DFT results

Q: What does RPBE ΔSCF on r²SCAN+rVV10 geometries give for a Mo atom (in Cl3MoO; bonded to O and 3 Cl, and to 3 Al of the surface) of the adsorbed product of the step MoOCl4 → MoOCl3* + Cl* on bare Al(111) (coverage 0.91 per nm²) (remark: its lab check passed, but had no case like this; its calibration, in a metal, may not carry over; the product may have lower forms; less sure for a transition metal in a compound)?
A: The Mo 3d5/2 core-level binding energy relative to EF (calibrated against one experimental peak) is 228.67 eV.